Calculated properties

When a Cl atom (bonded to Mo; one of 2 alike) of intact adsorbed MoO2Cl2 on AlN(0001) with 75% NH₂ and 25% NH₃ on the top-layer Al sites (adsorbate coverage of 1.00 per nm²) is calculated with HSE06 ΔSCF on r²SCAN+rVV10 geometries (remark: not checked against measurements; the slab has an unscreened polarization field; less sure, as electrons probably drifted into a level that the hole pulls down), the chemical shift ΔEb of the chlorine 2p3/2 binding energy relative to chlorine bonded to molybdenum in MoO₂Cl₂ vapour is -3.64 eV. We ran r²SCAN ΔSCF on r²SCAN+rVV10 geometries on a Cl atom (in ClH2Si; bonded to Si) of the adsorbed product of the step O-H* + SiH2Cl2 → O-SiH2Cl* + HCl on hydroxyl-terminated wurtzite ZnO(0001) with bridging OH at a surface density of 5.6 nm⁻² (adsorbate coverage of 0.92 per nm²) (remark: its lab check passed, but had no case like this; the slab has an unscreened polarization field; the slab's own field lowers the top's lines by roughly 0.2 eV against the substrate's; the product may have lower forms) and found that its Cl 2p3/2 XPS binding energy referred to the vacuum level of the surface before adsorption and calibrated to a single measured peak is 203.57 eV. When the gas-phase reaction MoH2Cp2 + Si(NH2)4 → MoH2(NHSi(NH2)3)Cp + CpH (second reactant: a molecular model of an amino group; surface modeled: silicon nitride) is calculated with transition-state theory with Eckart tunneling on ωB97M-V//ωB97X-D3(BJ) (remark: not checked against measurements; another of the model's groups binds in the highest saddle, which may lie too low), the log10 P_rxn (per collision, T = 100 °C, high-pressure limit) is -29.7, the log10 P_rxn (per collision, T = 200 °C, high-pressure limit) is -24.8, the log10 P_rxn (per collision, T = 300 °C, high-pressure limit) is -21.6 and the log10 P_rxn (per collision, T = 400 °C, high-pressure limit) is -19.2. When the gas-phase reaction Zr(MeCp)(OEt)3 → Zr(MeCp)(OEt)2 + OEt is calculated with r²SCAN-D4//PBE0-D3(BJ) (remark: not checked against measurements), the bond dissociation energy at 298 K (as an enthalpy) is 423.5 kJ mol⁻¹. We ran LAK on r²SCAN geometries on an In atom (neighbours O at 2.07, 2.14, 2.14, 2.21 and 2.27 Å; nearest metal Ga at 2.98 Å; 2.26 Å from the defect) at an O vacancy (charge +1; the missing O was bonded to 3 In and 1 Zn; nearest metals In at 2.1 Å, In at 2.3 Å, Zn at 2.6 Å, In at 2.7 Å and Zn at 2.9 Å) in amorphous In-Ga-Zn-O (In:Ga:Zn = 3:1:1) (remark: a learned potential made the glass; it may ionize in a larger cell; this form is never the stable one in HSE06) and found that its atomic s spin population ρs in the PAW sphere is 0.035 electrons, its spin-up minus spin-down p occupancy of the atom's PAW sphere is 0.018 electrons and its local d spin magnetization in the PAW sphere is 0.003 electrons. When a Ga atom (bonded to 5 O; 3.90 Å from the defect) at an O vacancy (charge 0; the missing O was bonded to 2 Ga; nearest metals Ga at 1.3 Å, Ga at 1.6 Å, Ga at 3.0 Å, Ga at 3.5 Å and Ga at 3.7 Å) in amorphous Ga2O3 is calculated with LAK on r²SCAN geometries (remark: such values missed their lab check; a learned potential made the glass; includes a lasting rearrangement of the glass), the ⁷¹Ga NMR quadrupolar coupling parameter C_Q is -19.1 MHz. When CH₃CNCH₃(ads) on IrAl(110) with Al/Ir termination is calculated with rev-vdW-DF2, the q_Bader(ads) is -0.50 e, the work function change upon adsorption at one adsorbate per 1.02 nm² is -1.02 eV and the upper end of the adsorbate's harmonic vibrational spectrum is 3060 cm-1. When gaseous Co(MeCp) (name: (methylcyclopentadienyl)cobalt) is calculated with r²SCAN-D4//ωB97X-D3(BJ), the vertical ionization energy is 6.51 eV and the adiabatic ionisation potential (AIP) is 6.50 eV. We ran r²SCAN+rVV10 on magnesium-doped o-HfO₂ (Pbcn), dopant content 3.12% of cation sites, compensating oxygen-vacancy content 1.56% of oxygen sites (-2% biaxial strain relative to the polar phase's (001) plane, lowest-energy orientation for this phase, one Hf₃₁MgO₆₃ SQS cell) (remark: not checked against measurements) and found that its energy relative to the polar o-phase (Pca2_1) film is 45.4 meV per formula unit. We ran DFT-LDA on rutile TiO2 with 1 Al for Ti and 1 interstitial H in 8 formula units (lowest arrangement found, (110) film at +2% biaxial strain, space group P1) (remark: not checked against measurements) and found that its strain energy E_strain relative to the zero-stress cell is 35.4 meV per formula unit and its average biaxial stress (+ tensile, − compressive) is 8.5 GPa. When the reaction Si2H6 → SiH2(SiH3)* + H* (opening one of the surface's Si-Ge bonds) on H-terminated Si₀.₅Ge₀.₅(100)-(2×1) (one H per dimer atom) (surface cell area 1.22 nm²) is calculated with HSE06-D3(BJ)//r²SCAN+rVV10 (remark: r2SCAN+rVV10 missed its lab check on barriers; one random arrangement of the alloy), the transition-state energy relative to the adsorbed state is 2.08 eV and the ETS relative to the separated reactants is 1.53 eV. We ran transition-state theory on HSE06-D3(BJ)//r²SCAN+rVV10 on the reaction O-H* + MoOCl4 → O-MoOCl3* + HCl at a full inhibitor layer of bis(dimethylamino)dimethylsilane (bound by SiMe2(NMe2)2 + H* → SiC4H12N* + C2H7N; 1.8 per nm²), less one molecule per cell, on amorphous Al₂O₃ film surface with an areal OH density of 7.2/nm² (10 Pa gas pressure, 1.11 nm² cell) (remark: not checked against measurements; one patch of a glass that a learned potential made; other bonds change too; the slab has a lower form; with estimated vibrations) and found that its log10 of the net rate per site in s⁻¹ at 250 °C, ignoring competing reactions is 4.2, its log10 of the net rate per site in s⁻¹ at 400 °C, ignoring competing reactions is 4.1 and its log10 of the net rate per site in s⁻¹ at 550 °C, ignoring competing reactions is 4.1. When surface-bound RuCl on aluminum-terminated RuAl(100) is calculated with optB88-vdW//rev-vdW-DF2 (remark: the same calculation in rev-vdW-DF2 missed its lab check), the formation energy w.r.t. Ru(s) + HCl(g) + H₂(g) is -0.67 eV. We ran r²SCAN-D4//PBE0-D3(BJ) on the gas-phase reaction WBr5 + SiH4 → WHBr4 + SiH3Br (remark: not checked against measurements; spin-orbit coupling is treated only roughly) and found that its enthalpy of activation, ΔH‡, at T = 298 K for a single step, with separated reactants as the zero of enthalpy is 60.7 kJ mol⁻¹. When V3PN (space group Cmcm) is calculated with DFT (r2SCAN) (remark: not checked against measurements), the a-axis ρ₀λ figure of merit in the constant-mean-free-path approximation is 9.88 ×10⁻¹⁶ Ω m², the resistivity–mean free path product for transport along b, constant-λ approximation is 17.4 ×10⁻¹⁶ Ω m², the product of bulk resistivity and electron mean free path for current along c, with constant mean free path is 9.85 ×10⁻¹⁶ Ω m² and the orientation-averaged ρ₀λ figure of merit in the constant-mean-free-path approximation is 11.5 ×10⁻¹⁶ Ω m². We ran LAK with a full core hole on r²SCAN geometries on an O atom (of a hydroxyl; neighbours Zn at 1.94 Å (which has 4 O), Zn at 2.22 Å (5 O), In at 2.26 Å (6 O); H at 0.991 Å; 0.99 Å from the defect) at interstitial H (charge +1; as a hydroxyl; nearest metals Zn at 2.2 Å, Zn at 2.3 Å, Zn at 2.4 Å, In at 2.8 Å and In at 2.9 Å) in amorphous In-Ga-Zn-O (In:Ga:Zn = 5:1:6) (broadened by 1 eV, energy scale aligned to the experimental peak of ZnO) (remark: not checked against measurements; a learned potential made the glass) and found that its O K-edge XAS peak cross-section (1st of 2 peaks) is 1.42 Mb and its cross section at the 2nd of 2 maxima in the O K-edge NEXAFS is 0.43 Mb.